DFT results

BaPO3 (#160) was studied in r²SCAN+D4, where its CBM effective mass equals 1.43 m_e.
La4Pt3O8 (I4/mmm) was studied in GGA-PBEsol, where its lowest optical-branch frequency at the BZ center (negative for an imaginary mode) equals -93.00 1/cm.
Within optB88-vdW, Cu2Al2SeSTe2 (#5) ([010] axis strained uniaxially by +1.5%) is found to have a calculated smallest direct gap of 0.704 eV.
BaWSe4 (#141) was studied in HSE, where its calculated smallest direct gap equals 1.710 eV.
LaZn3Ga (#107) was studied in r²SCAN, where its phonon-induced electrical resistivity parallel to the basal plane at room temperature equals 16.82 μΩ-cm, its phonon-induced electrical resistivity in the c direction at room temperature equals 16.94 μΩ-cm, its λ equals 0.398 and its conduction-electron mean free path at room temperature equals 8.860 nm.
Within LDA, InCu3S2 (C2/m) (remark: doubtful: the gap is so narrow that the bands may be inverted) is found to have a CBM effective mass of 0.36 m_e.
Sc5Co4Pd (#123) was studied in GGA-PBEsol, where its bulk modulus B equals 130 GPa.
Within HISS, GaSb4As5 (#8) is found to have an average volume per atom of 34.8 Å^3/atom.
PtCl3I (#12) was studied in r²SCAN+D3(BJ), where its CBM effective mass equals 0.53 m_e.
Within HISS+SOC, 1T-ZrTe2 (#164) is found to have a calculated band gap Eg of 0.00 eV.
Within LDA, CsRb2Cl3 (P-3m1) is found to have an average volume per atom of 34.2 Å^3/atom.
Within GGA-PBEsol, RbLaO2 (P63/mmc) is found to have an elastic modulus C13 of 30.78 GPa, an elastic modulus C33 of 103.5 GPa, an elastic modulus C44 of 18.67 GPa, a polycrystalline Poisson's ratio ν (Hill average) of 0.297, a polycrystalline longitudinal elastic wave velocity vl of 4.556 km s⁻¹ and an isotropic aggregate VS of 2.449 km s⁻¹.
Within HSE, HfZrBi (#139) is found to have an average volume per atom of 23.3 Å^3/atom.
KAuO2 (Cmcm) (-0.75% biaxial strain in the (001) plane) was studied in optPBE-vdW, where its strain energy equals 0.681 meV/atom and its average of the two in-plane principal stresses (tension taken as positive) equals -0.520 GPa.
Within r²SCAN+D3(BJ), Rh2ZnGe (#123) is found to have a density of states within about 0.2 eV of the Fermi energy of 0.356 states/eV per atom and an average Fermi velocity of 4.839 10⁵ m/s.
Within mBEEF, TiNi2Al (#123) is found to have a density of states within about 0.2 eV of the Fermi energy of 0.745 states/eV per atom and an average Fermi velocity of 3.830 10⁵ m/s.